Computed values

Formula, Symmetry, System, Method, Remark, Result
Bi2Te2Se, -, "2D form, two layers, turned 180°, Te over Te", PBE+D3, -, calculated bandgap 0.8 eV
CdCl2, -, "2D form, two layers, parallel, Cl over Cd", DFT (r2SCAN), -, ionization energy 8.3 eV
CaLaPbSn5, "Pmm2, No. 25", 3 + 3 superlattice, DFT-PBEsol, -, La–neighbour distance averaged over the 12 closest atoms 3.367 Å
TiTaN2, "P-6m2, No. 187", -, DFT-PBEsol, -, "near-Fermi-level density of states (DOS, window half-width ≈ 0.4 eV) 0.427 states/eV per atom"
In2Al2AsPSb2, "Pmm2, No. 25", 2 + 2 superlattice, PET-MAD-S 1.6 (machine-learned potential), -, volume 28 Å³/atom
CdHg2STe2, "P3m1, No. 156", -, PET-MAD-S 1.6 (machine-learned potential), -, formation enthalpy -0.3 eV per atom
HfZrV2Re2, "Pmma, No. 51", 2 + 2 superlattice, BLYP, -, "near-Fermi-level density of states (DOS, window half-width ≈ 0.4 eV) 0.707 states/eV per atom"
VMoN2, P-3m1, -, DFT-PBE, -, formation enthalpy -0.8 eV per atom
YGaN2, "P3m1, No. 156", -, DFT-PBEsol, -, formation enthalpy -0.9 eV per atom
WS2, -, "2D form, two layers, parallel, S over W", PBE+D3(BJ), doubtful, ionization energy 5.3 eV
TiGaAl2Sb2As2, "P-4m2, No. 115", 2 + 2 superlattice, DFT-PBE, doubtful, "near-Fermi-level density of states (DOS, window half-width ≈ 0.4 eV) 0.404 states/eV per atom; spin polarization P close to the Fermi level 77.86 %"
Ni2Pd2SiGe3, "Pm, No. 6", 1 + 1 superlattice, DFT-PBEsol, -, volume 14 Å³/atom
GeSb2Se4, -, "2D form, two layers, turned 180°, Se over Se", DFT (r2SCAN), -, calculated bandgap 0.0 eV
MoS2, -, "2D form, two layers, turned 180°, S over a hollow", vdW-DF-cx, -, electron affinity χ 4.2 eV
InGa3As2P2, "Pm, No. 6", 2 + 2 superlattice, HSE06@PBE, -, calculated bandgap 1.5 eV
BaSrTiSnO6, P4/mmm, 2 + 2 superlattice, rigid-ion Morse (force field), -, Hill shear modulus 92.78 GPa; Hill-averaged Young's modulus 233.0 GPa; elastic constant C11 256.9 GPa; elastic constant C12 107.7 GPa; elastic constant C13 109.7 GPa; elastic constant C33 263.7 GPa
FeRuSiP, "Pm, No. 6", 1 + 1 superlattice, DFT-PBEsol, -, density ρ 7.366 g/cm³; average nearest-neighbour interatomic distance 2.286 Å; unit-cell edge length a 5.438 Å; unit-cell parameter b 2.945 Å; lattice parameter c 6.082 Å; cell angle beta (conventional cell) 90.55 °
WMoSe2S2, P-6m2, 2 + 2 superlattice, DFT-PBE, -, electron effective mass 0.64 m₀
Ru2RhNiAl4, "Pmm2, No. 25", -, PET-OMat-S (machine-learned potential), -, compression modulus 184 GPa
LaY2AlO6, "R3, No. 146", -, HSE06@PBE, -, calculated bandgap 5.8 eV
FePtB2, "Pmc21, No. 26", -, DFT-PBEsol, doubtful, "near-Fermi-level density of states (DOS, window half-width ≈ 0.4 eV) 0.416 states/eV per atom"
CdHgZnS3, "P3m1, No. 156", -, DFT-PBE, -, calculated bandgap 0.5 eV
MgSiS3, "Cc, No. 9", -, HSE06@PBE, -, calculated bandgap 3.7 eV
Au3CuSn2Sb2, "P2/m, No. 10", 1 + 1 superlattice, LDA (VWN), -, "near-Fermi-level density of states (DOS, window half-width ≈ 0.4 eV) 0.397 states/eV per atom"